Calculated properties

r2SCAN meta-GGA predicts that Al5 Co4 Si1 [P3m1] has an E$_{form}$ of -0.39 eV/atom.
r2SCAN meta-GGA predicts that Mn1 Se3 V2 [P6$_3$/mmc] has an E$_{form}$ of -0.98 eV/atom.
r2SCAN meta-GGA gives Ge1 Pd3 Pt3 Sb2 [P-62m] an E$_{form}$ of -0.39 eV/atom.
DFT-LDA gives Zr7W2Ge2C8 [P63/mmc] an E$_{form}$ of -0.68 eV/atom.
r2SCAN+rVV10 gives rhombohedral Bi [R-3m] an E$_{form}$ of 0.00 eV/atom.
r2SCAN meta-GGA predicts that Hf2 N2 Te1 [P6$_3$/mmc] has an E$_{form}$ of -1.63 eV/atom.
r2SCAN+rVV10 predicts that Al1 La1 S3 [C2/c] has an E$_{form}$ of -1.88 eV/atom.
r2SCAN meta-GGA gives Na5Mo7Si4N18 [P3m1] an E$_{form}$ of -0.75 eV/atom.
r2SCAN meta-GGA gives Ni2MnSi [Fm-3m] an E$_{form}$ of -0.44 eV/atom.
r2SCAN meta-GGA gives Sr2YPaO6 [P21/c] an E$_{form}$ of -3.65 eV/atom.
r2SCAN meta-GGA gives Ag8 Au1 F48 V7 [C2/m] an E$_{form}$ of -2.38 eV/atom.
r2SCAN meta-GGA predicts that As2 La1 Li3 [R-3m] has an E$_{form}$ of -1.01 eV/atom.
r2SCAN+rVV10 gives Mg2 Na1 Zr3 [P-6m2] an E$_{form}$ of 0.09 eV/atom.
HSE06 hybrid DFT gives Mg6 O8 Ti1 [Cmcm] an E$_{form}$ of -2.87 eV/atom.
r2SCAN meta-GGA predicts that BaBe13 [Fm-3c] has an E$_{form}$ of 0.04 eV/atom.
r2SCAN meta-GGA gives Ag1 Al2 Li1 O8 Zn4 [Pc] an E$_{form}$ of -2.06 eV/atom.
r2SCAN meta-GGA gives Ir2 K1 O12 Sr3 Ta2 [Pn-3] an E$_{form}$ of -2.54 eV/atom.
HSE06 hybrid DFT gives InAlO2 [Pna21] an E$_{form}$ of -2.10 eV/atom.
r2SCANh gives Zn3Be12GeSe16 [R3m] (no spin) an E$_{form}$ of -0.82 eV/atom.
r2SCAN meta-GGA gives Al3Mo7N12 [P312] an E$_{form}$ of -0.80 eV/atom.
r2SCAN+rVV10 predicts that H2 Li1 O4 V1 [P2$_1$] has an E$_{form}$ of -1.95 eV/atom.
HSEsol gives C1 Hg26 S26 Si1 [R3m] an E$_{form}$ of -0.21 eV/atom.
r2SCAN+rVV10 predicts that Cd1 Ge1 In2 N4 [Pmn2$_1$] has an E$_{form}$ of -0.16 eV/atom.
HSE06 hybrid DFT gives Al3 La5 O18 Ti3 [C2/m] an E$_{form}$ of -3.42 eV/atom.